Relaxed structures from a DFT study of the etch step *SnF + HF(g) → *SnF-F + H (on 1 O) (HF splitting its H-F bond; once the site has reacted with 1 HF) on bare rutile SnO2(110)

They can include metastable forms, forms that only their symmetry keeps from distorting, and reference structures, such as a clean host or a free molecule. Many lattices were held, and may come from another functional. Learned potentials proposed many of the starting structures, and made any amorphous part.

A slab (1 F, 1 H, 96 O and 48 Sn atoms), relaxed in r2SCAN+rVV10 with the first 72 atoms held:
146
Lattice="11.7086 0 0 4.0184 10.9974 0 0 0 30" pbc="T T F"
O 7.163 0.916 6
O 9.784 2.749 6
O 12.405 4.582 6
O 3.318 6.415 6
O 5.939 8.248 6
O 8.56 10.081 6
Sn 5.852 0 7.164
Sn 8.473 1.833 7.164
Sn 11.095 3.666 7.164
Sn 13.716 5.498 7.164
Sn 4.628 7.331 7.164
Sn 7.25 9.164 7.164
O 9.682 0.104 7.285
O 4.644 1.728 7.286
O 12.303 1.937 7.285
O 7.265 3.561 7.286
O 3.216 3.77 7.285
O 9.886 5.394 7.286
O 5.837 5.603 7.285
O 12.507 7.226 7.286
O 8.458 7.436 7.285
O 3.42 9.059 7.286
O 11.079 9.269 7.285
O 6.041 10.892 7.286
Sn 11.706 0 7.57
Sn 2.619 1.833 7.57
Sn 5.24 3.666 7.57
Sn 7.861 5.498 7.57
Sn 10.482 7.331 7.57
Sn 13.104 9.164 7.57
O 7.163 0.916 8.616
O 9.784 2.749 8.616
O 12.405 4.582 8.616
O 3.318 6.415 8.616
O 5.939 8.248 8.616
O 8.56 10.08 8.616
O 11.706 0 9.556
O 2.619 1.833 9.556
O 5.24 3.666 9.556
O 7.861 5.499 9.556
O 10.482 7.332 9.556
O 13.103 9.165 9.556
Sn 7.163 0.916 10.634
Sn 9.784 2.749 10.634
Sn 12.405 4.582 10.634
Sn 3.317 6.415 10.634
Sn 5.939 8.248 10.634
Sn 8.56 10.081 10.634
O 9.226 0.756 10.745
O 5.099 1.077 10.744
O 11.847 2.589 10.745
O 7.72 2.91 10.744
O 2.76 4.421 10.745
O 10.341 4.743 10.744
O 5.381 6.254 10.745
O 12.962 6.576 10.744
O 8.002 8.087 10.745
O 3.875 8.409 10.744
O 10.623 9.92 10.745
O 6.496 10.242 10.744
Sn 1.308 0.916 10.898
Sn 3.929 2.749 10.898
Sn 6.551 4.582 10.898
Sn 9.172 6.415 10.898
Sn 11.793 8.248 10.898
Sn 14.414 10.081 10.898
O 11.706 0 12.166
O 2.619 1.833 12.166
O 5.24 3.666 12.166
O 7.861 5.498 12.166
O 10.482 7.331 12.166
O 13.104 9.164 12.166
O 7.171 0.95 12.73
O 9.771 2.768 12.75
O 12.37 4.585 12.73
O 3.318 6.419 12.72
O 5.938 8.249 12.724
O 8.557 10.081 12.72
Sn 5.856 0.007 13.977
Sn 13.707 5.497 13.977
Sn 4.622 7.337 13.995
Sn 7.246 9.172 13.994
O 9.645 0.16 14.144
Sn 8.486 1.847 14.056
O 12.264 1.991 14.144
Sn 11.077 3.659 14.055
O 3.171 3.827 14.109
O 5.798 5.665 14.149
O 8.413 7.493 14.149
O 11.041 9.331 14.109
O 4.677 1.673 14.151
O 7.296 3.522 14.199
Sn 5.226 3.669 14.236
O 9.912 5.352 14.198
O 12.548 7.176 14.151
Sn 10.485 7.346 14.236
O 3.457 9.005 14.153
O 6.08 10.839 14.153
Sn 11.702 0.006 14.261
Sn 2.612 1.839 14.259
Sn 7.855 5.508 14.254
Sn 13.1 9.173 14.259
O 7.154 0.879 15.331
O 12.443 4.578 15.331
O 3.327 6.402 15.34
O 5.943 8.242 15.342
O 8.568 10.067 15.34
O 9.795 2.733 15.423
O 5.144 3.711 16.25
O 10.473 7.438 16.25
O 2.608 1.848 16.284
O 7.804 5.58 16.317
O 13.093 9.179 16.284
O 4.023 10.988 16.285
Sn 7.151 0.92 17.318
Sn 12.406 4.595 17.317
Sn 3.324 6.413 17.329
Sn 5.923 8.271 17.326
Sn 8.56 10.075 17.329
O 7.678 2.876 17.398
O 10.387 4.771 17.395
Sn 9.765 2.777 17.51
O 9.147 0.806 17.616
O 5.123 1.027 17.589
O 11.828 2.681 17.617
Sn 6.496 4.541 17.617
Sn 9.229 6.453 17.617
O 13.002 6.536 17.589
O 3.906 8.349 17.612
O 6.541 10.192 17.612
Sn 1.291 0.941 17.737
Sn 3.908 2.743 17.748
O 2.724 4.49 17.66
O 5.373 6.315 17.666
O 7.948 8.116 17.666
Sn 11.807 8.266 17.748
O 10.571 9.978 17.659
Sn 14.397 10.106 17.737
O 2.627 1.808 18.922
O 5.261 3.665 18.885
O 7.932 5.398 18.912
O 10.477 7.311 18.885
O 13.124 9.15 18.922
O 4.02 10.992 18.904
F 9.503 3.156 19.421
H 8.415 4.708 19.419

A slab (2 F, 2 H, 96 O and 48 Sn atoms), relaxed in r2SCAN+rVV10 with the first 72 atoms held:
148
Lattice="11.7086 0 0 4.0184 10.9974 0 0 0 30" pbc="T T F"
O 7.163 0.916 6
O 9.784 2.749 6
O 12.405 4.582 6
O 3.318 6.415 6
O 5.939 8.248 6
O 8.56 10.081 6
Sn 5.852 0 7.164
Sn 8.473 1.833 7.164
Sn 11.095 3.666 7.164
Sn 13.716 5.498 7.164
Sn 4.628 7.331 7.164
Sn 7.25 9.164 7.164
O 9.682 0.104 7.285
O 4.644 1.728 7.286
O 12.303 1.937 7.285
O 7.265 3.561 7.286
O 3.216 3.77 7.285
O 9.886 5.394 7.286
O 5.837 5.603 7.285
O 12.507 7.226 7.286
O 8.458 7.436 7.285
O 3.42 9.059 7.286
O 11.079 9.269 7.285
O 6.041 10.892 7.286
Sn 11.706 0 7.57
Sn 2.619 1.833 7.57
Sn 5.24 3.666 7.57
Sn 7.861 5.498 7.57
Sn 10.482 7.331 7.57
Sn 13.104 9.164 7.57
O 7.163 0.916 8.616
O 9.784 2.749 8.616
O 12.405 4.582 8.616
O 3.318 6.415 8.616
O 5.939 8.248 8.616
O 8.56 10.08 8.616
O 11.706 0 9.556
O 2.619 1.833 9.556
O 5.24 3.666 9.556
O 7.861 5.499 9.556
O 10.482 7.332 9.556
O 13.103 9.165 9.556
Sn 7.163 0.916 10.634
Sn 9.784 2.749 10.634
Sn 12.405 4.582 10.634
Sn 3.317 6.415 10.634
Sn 5.939 8.248 10.634
Sn 8.56 10.081 10.634
O 9.226 0.756 10.745
O 5.099 1.077 10.744
O 11.847 2.589 10.745
O 7.72 2.91 10.744
O 2.76 4.421 10.745
O 10.341 4.743 10.744
O 5.381 6.254 10.745
O 12.962 6.576 10.744
O 8.002 8.087 10.745
O 3.875 8.409 10.744
O 10.623 9.92 10.745
O 6.496 10.242 10.744
Sn 1.308 0.916 10.898
Sn 3.929 2.749 10.898
Sn 6.551 4.582 10.898
Sn 9.172 6.415 10.898
Sn 11.793 8.248 10.898
Sn 14.414 10.081 10.898
O 11.706 0 12.166
O 2.619 1.833 12.166
O 5.24 3.666 12.166
O 7.861 5.498 12.166
O 10.482 7.331 12.166
O 13.104 9.164 12.166
O 7.172 0.95 12.73
O 9.772 2.767 12.749
O 12.371 4.585 12.73
O 3.317 6.421 12.721
O 5.937 8.25 12.725
O 8.555 10.083 12.721
Sn 5.855 0.007 13.979
Sn 13.708 5.498 13.978
Sn 4.622 7.338 13.997
Sn 7.246 9.173 13.996
O 9.646 0.16 14.148
Sn 8.485 1.847 14.056
O 12.263 1.99 14.148
Sn 11.077 3.659 14.056
O 3.172 3.828 14.107
O 5.798 5.666 14.149
O 8.413 7.494 14.149
O 11.04 9.33 14.107
O 4.678 1.674 14.151
O 7.295 3.523 14.198
Sn 5.226 3.669 14.237
O 9.912 5.352 14.198
O 12.546 7.176 14.15
Sn 10.484 7.346 14.237
O 3.456 9.007 14.157
O 6.078 10.84 14.156
Sn 11.702 0.006 14.26
Sn 2.613 1.841 14.255
Sn 7.855 5.509 14.253
Sn 13.098 9.173 14.255
O 7.155 0.877 15.332
O 12.445 4.576 15.331
O 3.327 6.403 15.343
O 5.943 8.243 15.344
O 8.568 10.068 15.343
O 9.796 2.732 15.42
O 2.614 1.853 16.279
O 5.142 3.714 16.251
O 7.802 5.582 16.316
O 10.471 7.442 16.251
O 13.087 9.177 16.278
O 4.022 10.99 16.29
Sn 7.151 0.92 17.32
Sn 12.406 4.594 17.319
Sn 3.322 6.416 17.333
Sn 5.923 8.271 17.329
Sn 8.559 10.077 17.334
O 7.675 2.876 17.388
O 10.389 4.774 17.385
Sn 9.761 2.782 17.508
O 9.151 0.806 17.607
O 5.123 1.029 17.591
O 11.827 2.677 17.605
Sn 6.496 4.544 17.618
Sn 9.227 6.453 17.618
O 13 6.537 17.589
O 3.906 8.356 17.612
O 6.536 10.195 17.612
Sn 1.301 0.95 17.717
O 2.723 4.492 17.658
O 5.37 6.318 17.668
O 7.947 8.12 17.669
O 10.572 9.979 17.659
Sn 14.386 10.1 17.716
Sn 3.912 2.747 17.755
Sn 11.802 8.264 17.755
O 2.622 1.81 18.916
O 5.263 3.67 18.888
O 7.931 5.4 18.909
O 10.471 7.311 18.888
O 13.127 9.15 18.914
O 4.02 10.994 18.888
F 9.499 3.165 19.412
H 8.408 4.717 19.431
H 11.363 0.344 20.414
F 11.118 0.543 21.311

A slab (2 F, 2 H, 96 O and 48 Sn atoms), relaxed in r2SCAN+rVV10 with the first 72 atoms held:
148
Lattice="11.7086 0 0 4.0184 10.9974 0 0 0 30" pbc="T T F"
O 7.163 0.916 6
O 9.784 2.749 6
O 12.405 4.582 6
O 3.318 6.415 6
O 5.939 8.248 6
O 8.56 10.081 6
Sn 5.852 0 7.164
Sn 8.473 1.833 7.164
Sn 11.095 3.666 7.164
Sn 13.716 5.498 7.164
Sn 4.628 7.331 7.164
Sn 7.25 9.164 7.164
O 9.682 0.104 7.285
O 4.644 1.728 7.286
O 12.303 1.937 7.285
O 7.265 3.561 7.286
O 3.216 3.77 7.285
O 9.886 5.394 7.286
O 5.837 5.603 7.285
O 12.507 7.226 7.286
O 8.458 7.436 7.285
O 3.42 9.059 7.286
O 11.079 9.269 7.285
O 6.041 10.892 7.286
Sn 11.706 0 7.57
Sn 2.619 1.833 7.57
Sn 5.24 3.666 7.57
Sn 7.861 5.498 7.57
Sn 10.482 7.331 7.57
Sn 13.104 9.164 7.57
O 7.163 0.916 8.616
O 9.784 2.749 8.616
O 12.405 4.582 8.616
O 3.318 6.415 8.616
O 5.939 8.248 8.616
O 8.56 10.08 8.616
O 11.706 0 9.556
O 2.619 1.833 9.556
O 5.24 3.666 9.556
O 7.861 5.499 9.556
O 10.482 7.332 9.556
O 13.103 9.165 9.556
Sn 7.163 0.916 10.634
Sn 9.784 2.749 10.634
Sn 12.405 4.582 10.634
Sn 3.317 6.415 10.634
Sn 5.939 8.248 10.634
Sn 8.56 10.081 10.634
O 9.226 0.756 10.745
O 5.099 1.077 10.744
O 11.847 2.589 10.745
O 7.72 2.91 10.744
O 2.76 4.421 10.745
O 10.341 4.743 10.744
O 5.381 6.254 10.745
O 12.962 6.576 10.744
O 8.002 8.087 10.745
O 3.875 8.409 10.744
O 10.623 9.92 10.745
O 6.496 10.242 10.744
Sn 1.308 0.916 10.898
Sn 3.929 2.749 10.898
Sn 6.551 4.582 10.898
Sn 9.172 6.415 10.898
Sn 11.793 8.248 10.898
Sn 14.414 10.081 10.898
O 11.706 0 12.166
O 2.619 1.833 12.166
O 5.24 3.666 12.166
O 7.861 5.498 12.166
O 10.482 7.331 12.166
O 13.104 9.164 12.166
O 7.204 0.948 12.743
O 9.783 2.75 12.74
O 12.361 4.554 12.743
O 3.313 6.415 12.719
O 5.937 8.25 12.722
O 8.561 10.085 12.719
Sn 5.872 0.015 13.969
Sn 13.694 5.485 13.969
Sn 4.622 7.329 13.99
Sn 7.253 9.17 13.99
O 4.682 1.674 14.133
Sn 8.52 1.866 14.104
Sn 11.047 3.633 14.104
O 3.176 3.827 14.128
O 12.545 7.172 14.133
O 11.039 9.325 14.128
O 9.655 0.142 14.181
Sn 2.624 1.836 14.239
O 12.277 1.975 14.181
O 7.289 3.525 14.185
Sn 5.234 3.666 14.24
O 9.912 5.358 14.185
O 5.797 5.665 14.16
Sn 10.484 7.337 14.24
O 8.413 7.494 14.16
O 3.462 9.004 14.164
Sn 13.099 9.161 14.239
O 6.079 10.834 14.164
Sn 11.704 0.003 14.255
Sn 7.862 5.498 14.256
O 7.144 0.902 15.341
O 12.425 4.594 15.341
O 3.308 6.408 15.333
O 5.938 8.249 15.331
O 8.569 10.088 15.333
O 9.784 2.748 15.456
O 2.658 1.839 16.264
O 5.195 3.667 16.264
O 7.824 5.552 16.314
O 10.496 7.374 16.264
O 13.084 9.129 16.264
O 4.049 10.949 16.314
Sn 7.172 0.927 17.317
Sn 12.391 4.576 17.317
Sn 3.308 6.411 17.319
Sn 5.936 8.251 17.308
Sn 8.567 10.089 17.319
O 9.172 0.781 17.581
Sn 1.343 0.956 17.636
O 5.136 1.027 17.625
O 11.842 2.648 17.581
O 7.722 2.857 17.578
O 2.718 4.476 17.629
Sn 6.511 4.548 17.637
O 10.39 4.723 17.579
O 5.345 6.311 17.61
Sn 9.217 6.44 17.637
O 12.996 6.524 17.625
O 7.961 8.14 17.61
O 3.911 8.361 17.61
O 10.586 9.978 17.629
Sn 14.364 10.061 17.637
O 6.528 10.191 17.61
Sn 3.928 2.752 17.766
Sn 11.791 8.25 17.765
Sn 9.781 2.752 18.022
O 2.618 1.791 18.904
O 5.239 3.71 18.903
O 7.784 5.609 18.908
O 10.44 7.348 18.903
O 13.143 9.151 18.904
O 4.089 10.893 18.907
H 11.287 0.598 19.45
H 8.275 4.906 19.451
F 10.463 1.776 19.667
F 9.098 3.728 19.667

A slab (2 F, 2 H, 96 O and 48 Sn atoms), relaxed in r2SCAN+rVV10 with the first 72 atoms held:
148
Lattice="11.7086 0 0 4.0184 10.9974 0 0 0 30" pbc="T T F"
O 7.163 0.916 6
O 9.784 2.749 6
O 12.405 4.582 6
O 3.318 6.415 6
O 5.939 8.248 6
O 8.56 10.081 6
Sn 5.852 0 7.164
Sn 8.473 1.833 7.164
Sn 11.095 3.666 7.164
Sn 13.716 5.498 7.164
Sn 4.628 7.331 7.164
Sn 7.25 9.164 7.164
O 9.682 0.104 7.285
O 4.644 1.728 7.286
O 12.303 1.937 7.285
O 7.265 3.561 7.286
O 3.216 3.77 7.285
O 9.886 5.394 7.286
O 5.837 5.603 7.285
O 12.507 7.226 7.286
O 8.458 7.436 7.285
O 3.42 9.059 7.286
O 11.079 9.269 7.285
O 6.041 10.892 7.286
Sn 11.706 0 7.57
Sn 2.619 1.833 7.57
Sn 5.24 3.666 7.57
Sn 7.861 5.498 7.57
Sn 10.482 7.331 7.57
Sn 13.104 9.164 7.57
O 7.163 0.916 8.616
O 9.784 2.749 8.616
O 12.405 4.582 8.616
O 3.318 6.415 8.616
O 5.939 8.248 8.616
O 8.56 10.08 8.616
O 11.706 0 9.556
O 2.619 1.833 9.556
O 5.24 3.666 9.556
O 7.861 5.499 9.556
O 10.482 7.332 9.556
O 13.103 9.165 9.556
Sn 7.163 0.916 10.634
Sn 9.784 2.749 10.634
Sn 12.405 4.582 10.634
Sn 3.317 6.415 10.634
Sn 5.939 8.248 10.634
Sn 8.56 10.081 10.634
O 9.226 0.756 10.745
O 5.099 1.077 10.744
O 11.847 2.589 10.745
O 7.72 2.91 10.744
O 2.76 4.421 10.745
O 10.341 4.743 10.744
O 5.381 6.254 10.745
O 12.962 6.576 10.744
O 8.002 8.087 10.745
O 3.875 8.409 10.744
O 10.623 9.92 10.745
O 6.496 10.242 10.744
Sn 1.308 0.916 10.898
Sn 3.929 2.749 10.898
Sn 6.551 4.582 10.898
Sn 9.172 6.415 10.898
Sn 11.793 8.248 10.898
Sn 14.414 10.081 10.898
O 11.706 0 12.166
O 2.619 1.833 12.166
O 5.24 3.666 12.166
O 7.861 5.498 12.166
O 10.482 7.331 12.166
O 13.104 9.164 12.166
O 7.174 0.939 12.741
O 9.763 2.75 12.744
O 12.383 4.582 12.727
O 3.324 6.408 12.722
O 5.945 8.239 12.722
O 8.575 10.078 12.725
Sn 5.865 0.008 14.008
Sn 11.082 3.654 14.02
Sn 13.71 5.494 13.985
Sn 4.627 7.332 13.993
Sn 7.254 9.169 13.986
O 4.675 1.671 14.141
Sn 8.476 1.833 14.076
O 12.268 1.988 14.147
O 3.167 3.824 14.121
O 12.55 7.169 14.13
O 3.462 9 14.137
O 11.046 9.322 14.136
O 6.085 10.835 14.135
O 9.649 0.154 14.162
O 7.298 3.521 14.194
Sn 5.228 3.66 14.231
O 9.916 5.347 14.181
O 5.803 5.661 14.164
Sn 10.491 7.338 14.235
O 8.42 7.489 14.161
Sn 2.616 1.831 14.259
Sn 7.861 5.503 14.25
Sn 13.107 9.164 14.259
Sn 4.02 10.996 14.257
O 12.413 4.592 15.34
O 3.322 6.408 15.342
O 5.943 8.246 15.337
O 8.558 10.065 15.34
O 7.137 0.896 15.376
O 9.81 2.764 15.386
O 5.144 3.693 16.241
O 2.615 1.83 16.286
O 7.835 5.57 16.32
O 10.511 7.366 16.254
O 13.129 9.109 16.279
O 4.069 10.95 16.276
Sn 12.406 4.586 17.326
Sn 3.323 6.408 17.329
Sn 5.931 8.26 17.32
Sn 8.566 10.076 17.328
O 9.199 0.78 17.408
Sn 7.163 0.922 17.417
Sn 9.785 2.735 17.436
O 7.725 2.903 17.355
O 5.118 1.017 17.597
O 11.831 2.664 17.604
O 2.728 4.478 17.645
Sn 6.501 4.528 17.581
O 10.373 4.719 17.584
O 5.375 6.3 17.628
Sn 9.236 6.452 17.623
O 13.002 6.521 17.633
O 7.96 8.111 17.639
O 3.917 8.338 17.64
O 10.573 9.957 17.617
O 6.548 10.178 17.642
Sn 1.303 0.923 17.736
Sn 14.407 10.096 17.712
Sn 3.915 2.728 17.75
Sn 11.81 8.265 17.752
O 11.692 0.011 18.896
O 2.61 1.826 18.927
O 5.282 3.659 18.87
O 7.861 5.479 18.906
O 10.472 7.32 18.895
O 13.115 9.185 18.913
F 7.52 1.217 19.531
F 9.368 2.659 19.467
H 8.363 1.85 19.595
H 8.215 4.959 19.64

A slab (2 F, 2 H, 96 O and 48 Sn atoms), relaxed in r2SCAN+rVV10 with the first 72 atoms held:
148
Lattice="11.7086 0 0 4.0184 10.9974 0 0 0 30" pbc="T T F"
O 7.163 0.916 6
O 9.784 2.749 6
O 12.405 4.582 6
O 3.318 6.415 6
O 5.939 8.248 6
O 8.56 10.081 6
Sn 5.852 0 7.164
Sn 8.473 1.833 7.164
Sn 11.095 3.666 7.164
Sn 13.716 5.498 7.164
Sn 4.628 7.331 7.164
Sn 7.25 9.164 7.164
O 9.682 0.104 7.285
O 4.644 1.728 7.286
O 12.303 1.937 7.285
O 7.265 3.561 7.286
O 3.216 3.77 7.285
O 9.886 5.394 7.286
O 5.837 5.603 7.285
O 12.507 7.226 7.286
O 8.458 7.436 7.285
O 3.42 9.059 7.286
O 11.079 9.269 7.285
O 6.041 10.892 7.286
Sn 11.706 0 7.57
Sn 2.619 1.833 7.57
Sn 5.24 3.666 7.57
Sn 7.861 5.498 7.57
Sn 10.482 7.331 7.57
Sn 13.104 9.164 7.57
O 7.163 0.916 8.616
O 9.784 2.749 8.616
O 12.405 4.582 8.616
O 3.318 6.415 8.616
O 5.939 8.248 8.616
O 8.56 10.08 8.616
O 11.706 0 9.556
O 2.619 1.833 9.556
O 5.24 3.666 9.556
O 7.861 5.499 9.556
O 10.482 7.332 9.556
O 13.103 9.165 9.556
Sn 7.163 0.916 10.634
Sn 9.784 2.749 10.634
Sn 12.405 4.582 10.634
Sn 3.317 6.415 10.634
Sn 5.939 8.248 10.634
Sn 8.56 10.081 10.634
O 9.226 0.756 10.745
O 5.099 1.077 10.744
O 11.847 2.589 10.745
O 7.72 2.91 10.744
O 2.76 4.421 10.745
O 10.341 4.743 10.744
O 5.381 6.254 10.745
O 12.962 6.576 10.744
O 8.002 8.087 10.745
O 3.875 8.409 10.744
O 10.623 9.92 10.745
O 6.496 10.242 10.744
Sn 1.308 0.916 10.898
Sn 3.929 2.749 10.898
Sn 6.551 4.582 10.898
Sn 9.172 6.415 10.898
Sn 11.793 8.248 10.898
Sn 14.414 10.081 10.898
O 11.706 0 12.166
O 2.619 1.833 12.166
O 5.24 3.666 12.166
O 7.861 5.498 12.166
O 10.482 7.331 12.166
O 13.104 9.164 12.166
O 7.173 0.953 12.727
O 12.367 4.585 12.727
O 3.327 6.452 12.726
O 8.522 10.085 12.726
O 9.771 2.768 12.751
O 5.926 8.267 12.75
Sn 5.847 0.009 13.96
Sn 13.709 5.507 13.96
O 9.644 0.167 14.15
Sn 8.479 1.854 14.055
O 12.257 1.994 14.15
Sn 11.073 3.668 14.055
O 3.171 3.834 14.072
O 5.799 5.666 14.15
Sn 4.633 7.353 14.054
O 8.412 7.493 14.15
Sn 7.228 9.167 14.054
O 11.035 9.333 14.072
O 4.677 1.681 14.15
Sn 2.614 1.855 14.236
O 7.293 3.526 14.202
Sn 5.221 3.678 14.237
O 9.909 5.356 14.202
O 12.54 7.18 14.15
Sn 10.477 7.354 14.237
O 3.447 9.025 14.201
Sn 13.085 9.177 14.236
O 6.065 10.855 14.201
Sn 11.695 0.017 14.256
Sn 7.85 5.515 14.258
O 7.157 0.873 15.327
O 12.447 4.572 15.328
O 3.314 6.37 15.327
O 8.604 10.069 15.327
O 9.792 2.737 15.423
O 5.948 8.234 15.421
O 11.654 0.075 16.319
O 2.607 1.951 16.252
O 5.135 3.719 16.253
O 7.808 5.574 16.324
O 10.469 7.448 16.253
O 12.998 9.216 16.252
Sn 7.152 0.924 17.314
Sn 12.401 4.594 17.314
Sn 3.308 6.422 17.313
Sn 8.557 10.092 17.313
O 7.669 2.88 17.402
O 10.387 4.781 17.402
O 3.823 8.378 17.394
O 6.543 10.281 17.391
Sn 9.746 2.804 17.504
Sn 5.899 8.305 17.499
O 9.169 0.81 17.635
Sn 1.347 0.981 17.615
O 5.12 1.045 17.563
O 11.817 2.661 17.634
Sn 6.475 4.568 17.618
O 5.325 6.311 17.642
Sn 9.211 6.481 17.618
O 12.985 6.544 17.563
O 7.969 8.16 17.641
Sn 14.34 10.067 17.615
O 2.708 4.497 17.692
O 10.571 9.995 17.691
Sn 3.919 2.763 17.761
Sn 11.783 8.263 17.761
O 2.613 1.794 18.898
O 5.278 3.653 18.898
O 7.911 5.427 18.908
O 10.481 7.292 18.898
O 13.141 9.157 18.898
O 4.07 10.92 18.903
F 9.517 3.131 19.424
F 5.654 8.663 19.417
H 4.545 10.243 19.43
H 8.374 4.765 19.46

A slab (2 F, 2 H, 96 O and 48 Sn atoms), relaxed in r2SCAN+rVV10 with the first 72 atoms held:
148
Lattice="11.7086 0 0 4.0184 10.9974 0 0 0 30" pbc="T T F"
O 7.163 0.916 6
O 9.784 2.749 6
O 12.405 4.582 6
O 3.318 6.415 6
O 5.939 8.248 6
O 8.56 10.081 6
Sn 5.852 0 7.164
Sn 8.473 1.833 7.164
Sn 11.095 3.666 7.164
Sn 13.716 5.498 7.164
Sn 4.628 7.331 7.164
Sn 7.25 9.164 7.164
O 9.682 0.104 7.285
O 4.644 1.728 7.286
O 12.303 1.937 7.285
O 7.265 3.561 7.286
O 3.216 3.77 7.285
O 9.886 5.394 7.286
O 5.837 5.603 7.285
O 12.507 7.226 7.286
O 8.458 7.436 7.285
O 3.42 9.059 7.286
O 11.079 9.269 7.285
O 6.041 10.892 7.286
Sn 11.706 0 7.57
Sn 2.619 1.833 7.57
Sn 5.24 3.666 7.57
Sn 7.861 5.498 7.57
Sn 10.482 7.331 7.57
Sn 13.104 9.164 7.57
O 7.163 0.916 8.616
O 9.784 2.749 8.616
O 12.405 4.582 8.616
O 3.318 6.415 8.616
O 5.939 8.248 8.616
O 8.56 10.08 8.616
O 11.706 0 9.556
O 2.619 1.833 9.556
O 5.24 3.666 9.556
O 7.861 5.499 9.556
O 10.482 7.332 9.556
O 13.103 9.165 9.556
Sn 7.163 0.916 10.634
Sn 9.784 2.749 10.634
Sn 12.405 4.582 10.634
Sn 3.317 6.415 10.634
Sn 5.939 8.248 10.634
Sn 8.56 10.081 10.634
O 9.226 0.756 10.745
O 5.099 1.077 10.744
O 11.847 2.589 10.745
O 7.72 2.91 10.744
O 2.76 4.421 10.745
O 10.341 4.743 10.744
O 5.381 6.254 10.745
O 12.962 6.576 10.744
O 8.002 8.087 10.745
O 3.875 8.409 10.744
O 10.623 9.92 10.745
O 6.496 10.242 10.744
Sn 1.308 0.916 10.898
Sn 3.929 2.749 10.898
Sn 6.551 4.582 10.898
Sn 9.172 6.415 10.898
Sn 11.793 8.248 10.898
Sn 14.414 10.081 10.898
O 11.706 0 12.166
O 2.619 1.833 12.166
O 5.24 3.666 12.166
O 7.861 5.498 12.166
O 10.482 7.331 12.166
O 13.104 9.164 12.166
O 7.204 0.946 12.744
O 9.783 2.75 12.731
O 12.363 4.554 12.744
O 3.313 6.414 12.721
O 5.938 8.249 12.723
O 8.563 10.084 12.721
Sn 5.873 0.016 13.972
Sn 13.694 5.484 13.972
Sn 4.622 7.329 13.991
Sn 7.254 9.169 13.991
O 4.682 1.674 14.135
Sn 8.522 1.868 14.098
Sn 11.046 3.633 14.098
O 3.176 3.827 14.134
O 12.545 7.172 14.135
O 11.04 9.326 14.133
O 9.655 0.141 14.179
Sn 2.624 1.835 14.239
O 12.279 1.976 14.179
O 7.288 3.525 14.181
Sn 5.235 3.666 14.239
O 9.912 5.36 14.18
O 5.798 5.666 14.166
Sn 10.485 7.337 14.239
O 8.413 7.494 14.166
O 3.463 9.004 14.167
Sn 13.1 9.161 14.239
O 6.079 10.833 14.167
Sn 11.704 0.004 14.256
Sn 7.863 5.497 14.255
O 7.148 0.907 15.343
O 12.419 4.594 15.344
O 3.307 6.409 15.335
O 5.938 8.249 15.332
O 8.57 10.088 15.335
O 9.784 2.751 15.441
O 2.655 1.842 16.264
O 5.202 3.662 16.265
O 7.827 5.55 16.316
O 10.501 7.365 16.265
O 13.083 9.135 16.265
O 4.049 10.951 16.317
Sn 7.179 0.931 17.318
Sn 12.386 4.572 17.319
Sn 3.306 6.41 17.322
Sn 5.937 8.251 17.309
Sn 8.569 10.09 17.322
O 9.178 0.788 17.61
Sn 1.344 0.957 17.639
O 5.141 1.03 17.627
O 11.834 2.645 17.608
O 7.731 2.859 17.607
O 2.716 4.473 17.628
Sn 6.513 4.548 17.639
O 10.387 4.715 17.612
O 5.346 6.31 17.612
Sn 9.218 6.439 17.639
O 12.993 6.52 17.627
O 7.963 8.14 17.611
O 3.911 8.361 17.611
O 10.591 9.98 17.627
Sn 14.365 10.062 17.639
O 6.529 10.191 17.611
Sn 3.929 2.752 17.765
Sn 11.792 8.25 17.765
Sn 9.782 2.751 18.09
O 2.622 1.789 18.904
O 5.236 3.715 18.904
O 7.785 5.609 18.911
O 10.438 7.354 18.904
O 13.145 9.148 18.904
O 4.091 10.892 18.91
H 11.298 0.587 19.47
H 8.269 4.915 19.469
F 10.471 1.771 19.72
F 9.09 3.731 19.72
